Compound & System & Functional & Remark & Result \\
\hline
Si monovacancy near the interface between Si4O5N2 and Si(001) & 3.3 Å into the Si from interface 2, at a site bonded to 4 Si & HISS & one site in one model; one charge is only metastable; includes a wider rearrangement of the stack; the carrier is trapped on other atoms nearby; its rebonding leaves an atom further out short of a bond; not converged with the cell's size; a broken-symmetry spin state; the same calculation in HSE06 missed its lab check & (0/-1) charge transition level above the Si VBM 1.43 eV; (0/-2) charge transition level above the Si VBM 1.50 eV; (-1/-2) charge transition level above the Si VBM 1.57 eV \\
interstitial H near the interfaces of the HfO2/SiO2 stack on Si(110) & 1.8 Å into the amorphous SiO2 from interface 1, the upper (110) face of Si against SiO2, bonded to 1 O at charge +1, bonded to 1 Hf + 1 Si at charge -1 & r2SCAN & one site in one model; one charge is only metastable; the H stays a proton, with its electrons on the stack's own atoms; the same calculation in HSE06 missed its lab check & (+1/0) charge transition level above the Si VBM 0.89 eV \\